Calculated properties

Compound, Space group, System, Method, Remark, Ionization potential (semilocal DFT) [eV], Semi-local DFT electron affinity (EA) [eV]
(110) zinc-blende magnesium monosulfide surface, -, "atoms: as cut, against: water", r²SCAN+rVV10, -, 5.73, 1.51
(0001) Ga₄GeC₄ surface, P6₃mc, atoms: as cut, r²SCAN+rVV10, -, 3.02, 2.06
SrCa2CdO4, Cmmm, "(010) surface, atoms: as cut", r²SCAN+rVV10, from the mean of two faces 0.6 eV apart, 4.39, 1.22
(110) pyrochlore cadmium pyrotantalate surface, -, against: water, r²SCAN+rVV10, a learned potential puts a cut that couldn't be used 0.35 J/m² lower, 5.27, 2.66
(0001) tetradymite Bi₂Te₂S surface, R3̄m, against: InP, DFT (r2SCAN), -, 5.43, 4.61
(0001) ordered GaSe₀.₇₅S₀.₂₅ surface, P6̄m2, -, r²SCAN+rVV10, -, 5.22, 3.81
Ga4SnSb2Te, I-4, (102) surface, r²SCAN+rVV10, -, 4.55, 4.14
(110) zircon-type scandium orthovanadate surface, -, "atoms: as cut, against: InP", r²SCAN+rVV10, -, 8.04, 5.03
(110) GaZnAgS₃ surface, I4̄2d, -, r²SCAN+rVV10, -, 6.08, 4.38
(011̄2) ilmenite-type zinc metatitanate surface, -, -, r²SCAN+rVV10, -, 6.90, 3.42